Calculated properties

DFT (r2SCAN) predicts that an In atom (bonded to 5 O; 2.79 Å from the defect) at an O vacancy holding one H (charge +1; as H on metal; the missing O was bonded to 2 In, 1 Ga and 1 Zn; nearest metals In at 2.1 Å, Zn at 2.2 Å, Ga at 2.2 Å, In at 2.8 Å and Ga at 3.3 Å) in a-InGaZnO<sub>4</sub> (cooling rate 3 K/ps) (remark: not checked against measurements; a learned potential made the glass; includes a lasting rearrangement of the glass; without the cell's charged background, about 0.2 eV higher per unit of positive charge; with the core hole its sign may differ) has an initial-state In 1s binding-energy shift (relative to its element's mean in the defect-free film) of 0.10 eV and an initial-state In 1s binding-energy shift (relative to the same atom without the defect) of 0.10 eV.